First-principles data

Within r²SCAN+rVV10 with HSE06 band edges, P-4m2 InGaP2(100) [zincblende (110)] on Fm-3m CdO(100) is found to have a valence band offset E_v(InGaP2) − E_v(CdO) of 1.47 eV and a conduction band offset E_c(InGaP2) − E_c(CdO) of 2.37 eV.

the Sr0.5Pb0.5HfO3/SrHf0.25Ti0.75O3 heterojunction, coherently strained to (001)-oriented LaAl0.25Sc0.75O3 was studied in a dielectric-dependent hybrid with spin–orbit coupling (remark: this method failed a lab check: barrier for electrons), where its conduction band offset E_c(SrHf0.25Ti0.75O3) − E_c(Sr0.5Pb0.5HfO3) equals -0.878 eV.

Within DFT-r2SCAN, LaIr2 on ZnS(001) is found to have an interface energy E_int of -0.65 J m-2.

Within DFT-r2SCAN, largely disordered Ni3Ti on amorphous HfO2 with 7 O/nm² between them (remark: a learned potential made the glass) is found to have a work function Φ of the detached electrode of 4.674 eV.

R-3 CaSnO3(0001) on I4/mmm K2MgH4(001) was studied in r²SCAN+rVV10, where its work of interfacial separation equals 0.58 J m-2, its shortest nearest-neighbor distance across the interface equals 2.28 Å and its interface dipole (ID) equals -0.94 eV.

Within r²SCAN+rVV10, SrGeO3(11-1) [C2/c] with a NbTe2(10-1) [C2/m] overlayer (remark: this method failed a lab check: work of separation) is found to have a work of interfacial separation of 0.38 J m-2.

amorphous Hf0.9Nb0.1O2.05 deposited on 4H-SiC was studied in r²SCAN with hybrid band edges (remark: a learned potential made the glass), where its valence band offset (barrier for holes) equals 1.99 eV.

Within r²SCAN+rVV10 with HSE06 band edges, monolayer HfSe3 stacked on monolayer HfS3 is found to have a conduction band offset E_c(HfSe3) − E_c(HfS3) of -0.020 eV.